Relaxed structures from a DFT study of an In vacancy near the interface of HfO2 on In-terminated InAs(001)

They can include metastable forms and reference structures, such as a clean host or a free molecule. Learned potentials proposed many of the starting structures, and made any amorphous part.

A periodic cell (As40H2Hf42In47O95, charge +3), relaxed in HSE06:
226
Lattice="12.2171 0 0 0 12.2171 0 -0.5656 0.4822 28.2393" pbc="T T T"
O 0.823 0.708 0.027
In 5.86 3.267 0.149
In 11.946 2.73 0.17
In 8.489 6.882 0.408
In 9.289 11.895 0.424
In 2.83 0.191 0.647
In 2.679 6.6 0.755
As 10.574 8 1.568
As 1.202 4.614 1.656
As 7.266 4.895 1.757
As 4.564 8.004 1.817
As 7.34 10.822 1.792
As 10.339 1.621 1.854
As 4.513 1.74 1.954
As 1.224 10.691 2.017
In 11.51 5.934 2.822
In 8.941 9.272 3.245
In 3.211 9.676 3.207
In 2.842 3.289 3.3
In 8.801 3.289 3.262
In 5.981 0.186 3.417
In 11.99 0.191 3.366
In 5.828 6.343 3.437
As 1.339 1.728 4.816
As 10.417 4.729 4.839
As 10.368 10.9 4.814
As 7.402 1.789 4.916
As 7.449 7.824 4.867
As 4.233 4.866 5.02
As 4.484 10.932 5.047
In 12.085 3.277 6.333
In 2.822 0.247 6.394
In 8.916 0.228 6.427
In 8.916 6.279 6.367
As 2.777 6.385 6.359
In 5.849 3.271 6.466
In 5.941 9.267 6.466
In 11.668 9.652 6.668
As 4.354 1.704 7.948
As 10.573 1.715 7.871
As 7.439 4.764 7.924
As 1.47 4.865 7.855
As 4.323 7.622 7.869
As 10.481 7.733 7.922
As 1.393 10.827 7.898
As 7.473 10.816 7.977
In 9.027 3.233 9.374
In -0.186 12.347 9.433
In 5.883 12.354 9.43
In 2.898 3.267 9.485
In 5.905 6.211 9.508
In -0.126 6.336 9.499
In 2.861 9.227 9.462
In 8.99 9.26 9.541
As 7.462 1.713 10.805
As 1.296 1.711 10.893
As 10.466 4.809 10.924
As 4.416 10.765 10.932
As 7.396 7.766 11.032
As 10.648 10.717 10.978
As 4.313 4.827 11.058
As 1.336 7.84 11.086
In 8.923 12.249 12.206
In 6.001 3.28 12.345
In 11.93 3.201 12.401
In 2.83 12.338 12.353
In 8.938 6.268 12.596
In 5.962 9.351 12.624
In 2.793 6.339 12.697
In -0.031 9.377 12.8
As 4.5 1.64 13.657
As 10.222 1.686 13.714
As 1.257 4.58 14.02
As 7.742 10.768 13.951
As 7.359 4.686 14.116
As 10.587 7.642 14.157
As 4.307 7.955 14.183
As 1.511 11.075 14.225
In 6.019 12.337 15.114
In 3.115 3.154 15.228
In 11.804 0.433 15.31
In 8.538 2.724 15.496
In 11.539 5.532 15.51
In 5.608 6.087 15.486
In 9.486 9.354 15.81
O 3.935 4.898 16.042
In 3.238 9.73 15.951
O 11.093 10.792 16.027
O 10.097 4.13 16.101
O 5.137 10.82 16.213
O 6.687 1.697 16.413
O 2.717 1.72 16.594
O -0.147 1.98 16.781
H 8.148 9.338 16.884
O 9.421 1.713 17.175
O 1.577 9.278 17.299
O 10.871 8.374 17.54
O 5.631 6.332 17.624
O 8.441 6.558 17.639
O 11.788 5.383 17.672
Hf -0.247 10.141 17.738
Hf 10.713 3.231 17.816
O 4.132 9.06 17.804
Hf 1.459 1.705 18.018
Hf 3.874 5.301 18.057
Hf 5.682 10.372 18.172
Hf 5.846 1.825 18.253
O 4.701 3.372 18.3
O 0.789 11.95 18.293
O 2.286 3.928 18.54
Hf 10.239 6.723 18.49
O 7.536 11.401 18.515
O 4.918 12.298 18.484
O 10.115 10.9 18.597
O 2.298 6.547 18.679
Hf 9.078 0.504 18.787
Hf 7.086 6.82 18.979
O 6.913 8.892 18.988
O 9.743 4.6 19.126
Hf 2.585 8.686 19.078
O 7.559 2.041 19.243
O 0.111 3.102 19.19
Hf 0.78 5.173 19.424
O 10.031 2.132 19.631
O 2.602 1.309 19.672
O 0.467 9.621 19.668
Hf 8.636 9.973 19.715
O 2.901 10.603 19.751
O 9.021 7.784 19.856
O 4.356 5.139 20.034
O 11.754 6.869 19.954
O 7.242 5.093 20.077
Hf 3.489 3.235 20.209
O 4.325 7.93 20.189
O 5.341 10.469 20.232
Hf 8.467 3.511 20.301
O 5.058 1.906 20.409
Hf 1.223 11.508 20.395
Hf 4.239 12.141 20.443
O 11.732 12.532 20.581
O 8.999 11.855 20.729
O 2.14 4.908 20.982
Hf 11.531 2.383 21.094
O 1.828 7.857 21.099
Hf -0.067 8.417 21.248
O 10.215 9.541 21.23
O -0.297 4.548 21.391
Hf 3.454 6.519 21.411
O 6.871 7.319 21.465
Hf 5.605 8.917 21.489
O 7.665 9.775 21.694
O 1.206 2.533 21.841
O 2.644 12.181 21.817
O 5.793 12.362 21.901
O 9.715 3.247 21.977
O 6.971 3.301 22.013
Hf 8.866 7.967 22
O 8.87 5.87 22.053
Hf 10.56 11.519 22.069
O 0.394 10.458 22.162
O 3.724 2.903 22.26
Hf 6.893 5.322 22.3
O 4.989 5.618 22.514
Hf 5.513 1.981 22.576
O 10.85 7.457 22.644
O 11.156 1.177 22.701
Hf 10.553 5.106 22.8
O 4.219 8.065 22.782
Hf 1.409 4.471 22.871
Hf 7.135 11.414 23.143
Hf 2.324 1.466 23.198
O 5.572 10.117 23.223
O 2.723 5.888 23.311
O 9.021 12.248 23.422
O 0.073 5.637 23.828
Hf 9.805 1.963 23.952
O 8.602 8.071 23.974
O 10.836 10.625 24.038
O 4.071 1.072 24.114
O 6.691 1.08 24.079
O 11.06 3.527 24.131
O 1.88 3.167 24.321
O 6.859 5.363 24.335
Hf 0.722 10.603 24.332
O 1.024 0.439 24.35
Hf 4.518 6.165 24.42
Hf 4.254 9.27 24.543
O 9.819 5.754 24.688
O 0.382 8.604 24.691
O 2.731 10.59 24.709
Hf 10.589 7.846 24.784
O 8.37 3.035 24.906
O 7.737 10.539 24.959
O 5.751 7.844 25.061
O 3.189 7.663 25.269
O 4.129 4.576 25.449
O 10.607 0.96 25.509
Hf 9.589 11.212 25.617
Hf 11.573 4.829 25.702
Hf 7.482 8.585 25.699
Hf 8.229 4.895 25.849
Hf 6.985 1.833 25.941
O 9.701 9.147 26.034
O 5.019 10.481 26.045
Hf 3.896 12.281 25.98
Hf 1.341 7.384 26.073
Hf 0.311 1.019 26.247
O 1.362 5.358 26.176
O 11.528 6.838 26.233
Hf 2.525 3.694 26.274
O 0.214 11.131 26.299
O 2.403 1.446 26.549
O 0.255 3.134 26.569
O 8.054 6.759 26.642
O 8.195 0.499 26.655
O 5.258 1.29 26.698
O 6.885 3.657 26.972
O 10.035 4.345 26.98
H 2.865 6.717 27.445
O 0.976 8.472 27.736
O 6.894 8.931 27.654
O 10.068 11.175 27.666
O 3.506 11.522 27.887
O 3.335 4.05 28.005
In -0.408 10.046 28.072
In 5.199 10.175 28.165

A periodic cell (As40H2Hf42In47O95, charge +2, net moment 1 μB), relaxed in HSE06:
226
Lattice="12.2171 0 0 0 12.2171 0 -0.5656 0.4822 28.2393" pbc="T T T"
O 0.832 0.72 0.033
In 11.959 2.743 0.192
In 5.865 3.28 0.182
In 8.493 6.889 0.421
In 9.28 11.904 0.435
In 2.836 0.191 0.677
In 2.681 6.602 0.776
As 10.573 8.008 1.576
As 1.198 4.627 1.686
As 7.269 4.91 1.771
As 7.332 10.822 1.793
As 10.333 1.634 1.853
As 4.522 8.028 1.873
As 4.515 1.746 1.97
As 1.219 10.73 2.019
In 11.525 5.974 2.878
In 2.832 3.279 3.328
In 8.797 3.29 3.277
In 8.966 9.316 3.268
In 3.097 9.623 3.317
In 5.971 0.174 3.43
In 11.936 0.176 3.395
In 5.829 6.36 3.455
As 1.345 1.691 4.828
As 7.423 1.759 4.925
As 10.414 4.721 4.854
As 7.483 7.815 4.87
As 10.416 10.846 4.863
As 4.245 4.858 5.02
As 4.476 10.922 5.059
In -0.11 9.255 6.195
In -0.116 3.264 6.328
In 2.818 0.209 6.449
In 8.963 0.18 6.424
In 8.968 6.303 6.417
As 2.788 6.378 6.369
In 5.87 3.26 6.457
In 5.957 9.255 6.454
As 10.568 7.813 7.848
As 4.366 1.71 7.948
As 10.577 1.712 7.867
As 7.444 4.768 7.918
As 1.466 4.86 7.862
As 4.333 7.629 7.877
As 1.342 10.772 7.851
As 7.478 10.812 7.971
In 9.032 3.236 9.363
In 2.851 9.269 9.425
In -0.178 12.304 9.379
In 5.89 12.351 9.423
In 2.896 3.263 9.482
In 5.916 6.218 9.505
In -0.163 6.358 9.456
In 9.045 9.256 9.476
As 7.472 1.71 10.801
As 1.291 1.687 10.869
As 10.475 4.807 10.918
As 4.426 10.761 10.931
As 7.434 7.776 11.006
As 10.66 10.71 10.969
As 4.322 4.825 11.052
As 1.348 7.834 11.053
In 8.954 12.256 12.188
In 6.009 3.278 12.337
In 2.833 12.338 12.338
In 11.946 3.195 12.378
In 8.95 6.271 12.58
In 5.973 9.33 12.597
In 2.796 6.344 12.673
In -0.013 9.359 12.768
As 4.496 1.646 13.652
As 10.235 1.691 13.713
As 7.729 10.793 13.926
As 1.254 4.59 14.011
As 7.364 4.689 14.11
As 10.588 7.655 14.154
As 4.314 7.953 14.177
As 1.517 11.067 14.214
In 6.007 12.347 15.114
In 3.104 3.159 15.219
In 11.821 0.432 15.3
In 8.543 2.73 15.487
In 11.535 5.543 15.506
In 5.607 6.082 15.482
In 9.436 9.43 15.713
In 3.237 9.73 15.943
O 3.934 4.896 16.045
O 11.081 10.802 16.023
O 10.099 4.135 16.102
O 5.142 10.822 16.215
O 6.682 1.698 16.417
O 2.71 1.726 16.591
O -0.152 1.979 16.783
H 8.197 9.317 16.899
O 9.413 1.722 17.177
O 1.575 9.283 17.297
O 5.628 6.333 17.625
O 8.438 6.551 17.646
O 10.894 8.366 17.563
O 11.786 5.383 17.675
Hf -0.266 10.125 17.729
Hf 10.711 3.234 17.815
O 4.128 9.064 17.802
Hf 1.454 1.703 18.018
Hf 3.871 5.303 18.056
Hf 5.678 10.374 18.173
Hf 5.843 1.826 18.256
O 4.7 3.374 18.304
O 0.788 11.953 18.298
O 2.283 3.932 18.541
Hf 10.239 6.729 18.491
O 7.534 11.404 18.513
O 4.913 12.3 18.487
O 10.114 10.905 18.599
O 2.295 6.55 18.679
Hf 9.076 0.507 18.786
Hf 7.083 6.821 18.98
O 6.912 8.895 18.982
O 9.741 4.596 19.13
Hf 2.579 8.691 19.074
O 7.555 2.041 19.248
O 0.108 3.102 19.193
Hf 0.776 5.174 19.425
O 10.028 2.131 19.633
O 2.603 1.316 19.671
O 0.464 9.622 19.666
Hf 8.635 9.975 19.713
O 2.898 10.604 19.753
O 9.016 7.788 19.859
O 4.352 5.143 20.034
O 11.75 6.865 19.964
O 7.239 5.095 20.081
Hf 3.486 3.238 20.21
O 4.322 7.935 20.19
O 5.338 10.472 20.235
Hf 8.464 3.513 20.303
O 5.055 1.907 20.413
Hf 1.215 11.506 20.39
Hf 4.233 12.143 20.447
O 11.728 12.534 20.588
O 8.997 11.857 20.727
O 2.136 4.909 20.981
Hf 11.526 2.386 21.097
O 1.824 7.861 21.099
O 10.21 9.544 21.231
Hf -0.071 8.421 21.25
O -0.3 4.547 21.395
Hf 3.45 6.523 21.409
O 6.867 7.324 21.469
Hf 5.6 8.921 21.495
O 7.66 9.78 21.697
O 1.201 2.533 21.844
O 2.635 12.184 21.815
O 5.786 12.362 21.907
O 6.963 3.304 22.018
O 9.709 3.252 21.979
Hf 8.862 7.973 22.005
O 8.866 5.876 22.056
Hf 10.555 11.521 22.073
O 0.385 10.457 22.165
O 3.717 2.906 22.262
Hf 6.89 5.324 22.308
O 4.986 5.624 22.513
Hf 5.505 1.982 22.582
O 10.846 7.464 22.65
O 11.147 1.181 22.704
Hf 10.549 5.108 22.804
O 4.213 8.068 22.784
Hf 1.406 4.472 22.872
Hf 2.316 1.465 23.203
O 5.566 10.118 23.23
Hf 7.128 11.417 23.154
O 2.718 5.893 23.307
O 9.013 12.251 23.42
O 0.07 5.635 23.83
Hf 9.8 1.963 23.962
O 8.595 8.077 23.977
O 10.826 10.627 24.044
O 4.065 1.071 24.112
O 6.686 1.084 24.084
O 11.051 3.53 24.136
O 1.873 3.17 24.321
O 6.856 5.365 24.338
Hf 0.711 10.605 24.344
O 1.015 0.439 24.354
Hf 4.511 6.168 24.419
Hf 4.247 9.271 24.551
O 9.815 5.76 24.69
O 0.376 8.606 24.702
O 2.723 10.59 24.71
Hf 10.582 7.851 24.792
O 8.364 3.038 24.908
O 7.73 10.544 24.968
O 5.746 7.843 25.062
O 3.181 7.664 25.273
O 4.121 4.574 25.436
O 10.606 0.962 25.514
Hf 9.584 11.215 25.633
Hf 11.568 4.832 25.707
Hf 7.472 8.587 25.712
Hf 6.98 1.838 25.948
Hf 8.228 4.896 25.862
O 9.689 9.148 26.041
Hf 3.887 12.279 25.988
Hf 1.336 7.388 26.091
O 5.005 10.472 26.058
O 1.358 5.361 26.183
O 11.523 6.841 26.238
Hf 0.311 1.021 26.261
Hf 2.522 3.696 26.277
O 0.204 11.133 26.308
O 2.4 1.454 26.538
O 0.249 3.139 26.575
O 8.05 6.762 26.647
O 8.194 0.506 26.656
O 5.256 1.28 26.697
O 6.881 3.659 26.979
O 10.027 4.353 26.978
H 2.858 6.726 27.457
O 0.973 8.476 27.748
O 6.875 8.923 27.661
O 10.061 11.181 27.672
O 3.492 11.527 27.887
O 3.347 4.056 27.996
In -0.414 10.05 28.104
In 5.177 10.172 28.191

A periodic cell (As40H2Hf42In47O95, charge +1), relaxed in HSE06:
226
Lattice="12.2171 0 0 0 12.2171 0 -0.5656 0.4822 28.2393" pbc="T T T"
O 0.916 0.681 0.063
In 12.001 2.725 0.235
In 5.885 3.193 0.241
In 8.551 6.853 0.445
In 9.278 11.833 0.477
In 2.843 0.047 0.81
In 2.729 6.523 0.783
As 1.191 4.586 1.692
As 10.609 7.93 1.67
As 7.281 4.864 1.781
As 7.329 10.75 1.839
As 10.365 1.56 1.861
As 4.508 8.017 1.885
As 4.551 1.605 2.038
As 1.302 10.588 2.107
In 11.851 6.125 3.174
In 2.809 3.179 3.258
In 8.799 3.222 3.258
In 8.953 9.229 3.317
In 5.819 6.339 3.441
In 11.972 12.27 3.373
In 2.939 9.219 3.609
In 5.921 12.196 3.573
As 1.35 1.598 4.812
As 10.409 4.653 4.797
As 7.391 1.704 4.923
As 4.139 4.814 4.924
As 1.311 7.498 4.876
As 10.438 10.771 4.901
As 7.404 7.796 4.951
As 4.492 10.617 5.217
In 12.016 3.147 6.256
In 8.937 6.198 6.336
In 2.896 0.131 6.386
In 8.95 0.141 6.411
In 5.829 3.279 6.401
As 2.805 6.289 6.444
In 12.003 9.18 6.356
In 5.913 8.957 6.886
As 1.313 4.785 7.746
As 1.323 10.791 7.838
As 4.326 1.73 7.917
As 10.508 1.703 7.875
As 7.336 4.836 7.905
As 10.424 7.763 7.895
As 7.487 10.825 7.996
In 5.845 6.757 9.084
In 8.963 3.299 9.326
In 5.911 0.204 9.365
In 2.889 3.372 9.411
In 12.015 6.331 9.388
In 12.025 12.362 9.383
In 9.034 9.325 9.541
In 2.67 9.57 9.702
As 1.316 1.755 10.834
As 7.451 1.77 10.802
As 4.396 5.084 10.782
As 10.451 4.82 10.905
As 1.302 7.811 11.039
As 7.419 7.81 10.999
As 10.681 10.767 11.002
As 4.489 10.873 10.993
In 5.977 3.465 12.194
In 8.942 12.313 12.187
In 2.841 0.238 12.369
In 11.944 3.222 12.357
In 8.937 6.297 12.556
In 2.857 6.351 12.598
In 6.011 9.345 12.626
In -0.018 9.393 12.788
As 4.538 1.784 13.602
As 10.245 1.725 13.718
As 7.736 10.851 13.941
As 1.268 4.631 13.972
As 7.346 4.725 14.088
As 10.584 7.671 14.145
As 4.309 7.979 14.167
As 1.538 11.107 14.208
In 5.991 12.409 15.096
In 3.096 3.199 15.215
In 11.824 0.45 15.3
In 8.539 2.759 15.481
In 11.547 5.557 15.5
In 5.603 6.114 15.488
In 9.451 9.447 15.719
In 3.248 9.76 15.943
O 11.099 10.812 16.02
O 10.103 4.153 16.098
O 3.933 4.925 16.055
O 5.139 10.873 16.206
O 6.679 1.731 16.42
O 2.706 1.749 16.574
O -0.146 1.986 16.787
H 8.189 9.316 16.877
O 9.413 1.74 17.173
O 1.589 9.294 17.294
O 5.636 6.346 17.632
O 10.902 8.373 17.555
O 11.797 5.386 17.671
O 8.446 6.554 17.651
Hf -0.251 10.134 17.732
Hf 10.718 3.245 17.815
O 4.143 9.083 17.795
Hf 1.467 1.713 18.02
Hf 3.881 5.311 18.069
Hf 5.691 10.392 18.17
Hf 5.855 1.836 18.27
O 4.711 3.382 18.313
O 0.8 11.96 18.3
O 2.294 3.939 18.547
Hf 10.249 6.736 18.49
O 7.545 11.415 18.507
O 4.923 12.31 18.493
O 10.122 10.904 18.588
O 2.305 6.558 18.681
Hf 9.091 0.513 18.784
Hf 7.095 6.827 18.991
O 6.926 8.906 18.975
O 9.753 4.603 19.13
Hf 2.594 8.696 19.076
O 0.119 3.106 19.192
O 7.57 2.044 19.256
Hf 0.784 5.175 19.433
O 10.043 2.136 19.629
O 2.622 1.328 19.667
O 0.475 9.62 19.665
Hf 8.644 9.98 19.72
O 2.908 10.609 19.755
O 9.025 7.79 19.858
O 4.364 5.149 20.045
O 11.759 6.868 19.96
O 7.248 5.094 20.081
Hf 3.497 3.239 20.225
O 4.331 7.942 20.189
O 5.35 10.475 20.231
Hf 8.476 3.519 20.311
O 5.069 1.908 20.422
Hf 1.222 11.501 20.405
Hf 4.244 12.147 20.456
O 11.74 12.532 20.588
O 9.019 11.857 20.716
O 2.146 4.912 20.985
Hf 11.536 2.384 21.104
O 1.833 7.862 21.099
O 10.22 9.541 21.23
Hf -0.062 8.422 21.258
O -0.289 4.546 21.396
Hf 3.461 6.528 21.419
O 6.875 7.324 21.469
Hf 5.611 8.925 21.501
O 7.671 9.781 21.7
O 2.642 12.188 21.815
O 1.211 2.526 21.853
O 5.798 12.357 21.918
O 6.969 3.302 22.028
O 9.724 3.252 21.974
Hf 8.87 7.968 22.013
O 8.875 5.869 22.055
Hf 10.564 11.515 22.084
O 0.391 10.445 22.166
O 3.728 2.903 22.269
Hf 6.9 5.317 22.328
O 4.996 5.627 22.524
Hf 5.511 1.971 22.603
O 10.857 7.455 22.649
O 11.155 1.175 22.703
Hf 10.554 5.095 22.813
O 4.219 8.071 22.78
Hf 1.414 4.468 22.877
Hf 2.317 1.454 23.232
O 5.576 10.108 23.242
Hf 7.136 11.412 23.19
O 2.725 5.891 23.31
O 9.021 12.248 23.409
O 0.076 5.622 23.839
Hf 9.832 1.931 24.001
O 8.602 8.058 23.98
O 4.081 1.058 24.105
O 6.691 1.062 24.108
O 11.069 3.511 24.135
O 10.831 10.615 24.052
O 1.881 3.168 24.322
O 6.869 5.335 24.349
Hf 4.511 6.154 24.435
Hf 0.713 10.585 24.378
O 1.002 12.63 24.351
Hf 4.256 9.258 24.567
O 9.821 5.733 24.692
O 0.38 8.579 24.713
O 2.734 10.58 24.719
Hf 10.591 7.82 24.802
O 8.379 3.003 24.919
O 7.753 10.525 24.985
O 5.755 7.821 25.067
O 3.185 7.65 25.276
O 4.118 4.561 25.446
O 10.628 0.927 25.539
Hf 11.575 4.798 25.721
Hf 7.481 8.562 25.736
Hf 9.611 11.183 25.676
Hf 8.241 4.862 25.887
Hf 7.007 1.805 25.978
Hf 3.902 12.261 26.01
Hf 1.34 7.356 26.11
O 9.696 9.112 26.051
O 5.02 10.437 26.078
O 1.36 5.324 26.204
O 11.528 6.808 26.246
Hf 0.349 0.983 26.307
Hf 2.534 3.658 26.293
O 0.207 11.09 26.332
O 2.415 1.438 26.459
O 0.245 3.098 26.588
O 8.214 0.463 26.686
O 5.275 1.258 26.713
O 8.066 6.733 26.655
O 6.902 3.619 27.001
O 10.03 4.326 26.979
H 2.883 6.687 27.443
O 6.902 8.887 27.677
O 10.081 11.137 27.702
O 0.986 8.423 27.766
O 3.492 11.501 27.882
O 3.377 3.952 28.013
In -0.402 9.999 28.188
In 5.169 10.108 28.222

A periodic cell (As40H2Hf42In47O95, net moment 1 μB), relaxed in HSE06:
226
Lattice="12.2171 0 0 0 12.2171 0 -0.5656 0.4822 28.2393" pbc="T T T"
O 0.931 0.688 0.065
In 5.888 3.204 0.249
In 12.031 2.723 0.254
In 8.562 6.857 0.448
In 9.289 11.854 0.473
In 2.848 0.041 0.832
In 2.732 6.522 0.787
As 10.64 7.926 1.649
As 1.2 4.59 1.714
As 7.294 4.869 1.778
As 7.347 10.772 1.836
As 10.376 1.571 1.869
As 4.513 8.019 1.88
As 4.555 1.621 2.033
As 1.296 10.591 2.113
In 11.864 6.138 3.205
In 2.819 3.18 3.286
In 8.813 3.239 3.275
In 9.003 9.249 3.294
In 11.979 0.064 3.397
In 5.829 6.341 3.438
In 2.948 9.225 3.608
In 5.94 12.232 3.569
As 1.357 1.601 4.839
As 10.41 4.669 4.824
As 7.404 1.728 4.941
As 4.157 4.818 4.928
As 1.322 7.519 4.892
As 7.464 7.793 4.89
As 10.455 10.779 4.922
As 4.492 10.664 5.176
In 12.025 3.161 6.283
In 8.976 0.172 6.429
In 5.841 3.3 6.441
In 8.922 6.211 6.376
As 2.826 6.306 6.448
In 12.056 9.23 6.406
In 2.866 12.316 6.43
In 5.98 9.024 6.766
As 1.327 4.809 7.76
As 4.331 1.719 7.922
As 10.537 1.71 7.909
As 10.449 7.771 7.897
As 1.456 10.674 7.941
As 7.248 4.938 7.956
As 7.499 10.855 7.996
In 5.605 6.915 9.12
In 8.925 3.341 9.304
In 5.887 0.177 9.406
In 2.891 3.361 9.417
In -0.177 6.36 9.431
In -0.129 12.295 9.371
In 3.1 9.087 9.46
In 9.02 9.311 9.526
As 1.301 1.749 10.832
As 7.446 1.78 10.787
As 4.372 5.059 10.824
As 10.436 4.829 10.895
As 1.337 7.848 11.031
As 7.375 7.816 10.977
As 4.436 10.833 10.968
As 10.673 10.756 10.987
In 5.963 3.443 12.207
In 8.958 12.335 12.154
In 11.927 3.226 12.346
In 2.825 12.416 12.332
In 8.911 6.309 12.537
In 2.799 6.334 12.597
In 5.987 9.381 12.593
In -0.008 9.38 12.755
As 4.504 1.764 13.593
As 10.243 1.723 13.722
As 7.715 10.892 13.911
As 1.233 4.623 13.993
As 7.336 4.721 14.085
As 10.557 7.688 14.135
As 4.3 7.974 14.148
As 1.532 11.096 14.204
In 5.963 12.419 15.095
In 3.077 3.191 15.204
In 11.833 0.442 15.29
In 8.53 2.758 15.477
In 11.507 5.571 15.496
In 5.585 6.113 15.472
In 9.384 9.527 15.617
In 3.248 9.741 15.927
O 11.077 10.816 16.021
O 10.084 4.152 16.111
O 3.924 4.913 16.056
O 5.143 10.867 16.21
O 6.669 1.73 16.427
O 2.704 1.747 16.58
O -0.154 1.983 16.791
H 8.246 9.309 16.891
O 9.403 1.736 17.178
O 1.587 9.293 17.294
O 5.63 6.34 17.631
O 10.932 8.352 17.591
O 11.787 5.379 17.678
O 8.443 6.545 17.659
Hf -0.271 10.113 17.72
Hf 10.711 3.239 17.815
O 4.139 9.079 17.797
Hf 1.46 1.706 18.019
Hf 3.876 5.305 18.064
Hf 5.686 10.387 18.167
Hf 5.85 1.833 18.271
O 4.706 3.378 18.32
O 0.798 11.958 18.305
O 2.288 3.935 18.549
Hf 10.247 6.73 18.5
O 7.542 11.411 18.511
O 4.919 12.306 18.496
O 10.122 10.904 18.598
O 2.301 6.555 18.682
Hf 9.087 0.509 18.785
Hf 7.087 6.822 18.987
O 6.923 8.901 18.971
O 9.749 4.594 19.141
Hf 2.587 8.696 19.068
O 0.113 3.102 19.196
O 7.563 2.039 19.262
Hf 0.778 5.17 19.43
O 10.037 2.129 19.634
O 2.617 1.324 19.668
O 0.472 9.62 19.664
Hf 8.642 9.975 19.717
O 2.907 10.604 19.758
O 9.019 7.789 19.864
O 4.357 5.146 20.045
O 11.757 6.857 19.975
O 7.244 5.092 20.084
Hf 3.49 3.237 20.224
O 4.331 7.938 20.19
O 5.349 10.471 20.233
Hf 8.471 3.514 20.314
O 5.061 1.904 20.427
Hf 1.217 11.5 20.392
Hf 4.24 12.142 20.457
O 11.735 12.53 20.594
O 9.013 11.853 20.723
O 2.14 4.911 20.985
Hf 11.531 2.383 21.104
O 1.832 7.864 21.099
O 10.217 9.54 21.233
Hf -0.063 8.422 21.256
O -0.293 4.54 21.402
Hf 3.456 6.526 21.415
O 6.872 7.323 21.475
Hf 5.608 8.922 21.502
O 7.668 9.778 21.701
O 2.638 12.187 21.813
O 1.209 2.523 21.851
O 5.797 12.353 21.917
O 6.963 3.3 22.03
O 9.718 3.251 21.979
Hf 8.868 7.968 22.014
O 8.872 5.869 22.057
Hf 10.563 11.514 22.084
O 0.388 10.444 22.168
O 3.723 2.905 22.271
Hf 6.897 5.316 22.329
O 4.993 5.626 22.52
Hf 5.505 1.968 22.601
O 11.152 1.176 22.706
O 10.855 7.456 22.653
Hf 10.552 5.095 22.815
O 4.218 8.069 22.784
Hf 1.411 4.467 22.876
Hf 2.313 1.452 23.23
O 5.575 10.108 23.244
Hf 7.137 11.411 23.185
O 2.722 5.891 23.308
O 9.021 12.246 23.415
O 0.073 5.621 23.84
Hf 9.831 1.931 24.004
O 8.602 8.06 23.982
O 4.079 1.056 24.099
O 6.691 1.062 24.102
O 11.065 3.511 24.139
O 10.832 10.615 24.055
O 1.876 3.167 24.32
O 6.862 5.34 24.348
O 0.999 12.629 24.349
Hf 4.512 6.155 24.43
Hf 0.712 10.584 24.377
Hf 4.256 9.258 24.57
O 9.82 5.737 24.692
O 0.38 8.579 24.714
O 2.734 10.58 24.72
Hf 10.59 7.822 24.802
O 8.376 3.008 24.913
O 7.75 10.526 24.984
O 5.755 7.822 25.07
O 3.184 7.65 25.275
O 4.115 4.559 25.433
O 10.632 0.928 25.54
Hf 11.57 4.798 25.724
Hf 7.481 8.564 25.739
Hf 9.609 11.186 25.675
Hf 8.242 4.864 25.892
Hf 7.004 1.809 25.972
Hf 3.899 12.259 26.012
Hf 1.34 7.355 26.112
O 9.695 9.115 26.051
O 5.018 10.434 26.082
O 1.357 5.322 26.203
O 11.527 6.81 26.247
Hf 0.353 0.981 26.31
Hf 2.534 3.658 26.288
O 0.214 11.091 26.334
O 2.415 1.442 26.446
O 0.242 3.098 26.59
O 8.217 0.472 26.678
O 5.275 1.253 26.704
O 8.067 6.736 26.654
O 6.899 3.621 26.995
O 10.022 4.331 26.975
H 2.88 6.682 27.443
O 6.911 8.891 27.68
O 10.085 11.148 27.696
O 0.994 8.425 27.763
O 3.494 11.508 27.885
O 3.384 3.966 28
In -0.403 9.996 28.194
In 5.179 10.116 28.232
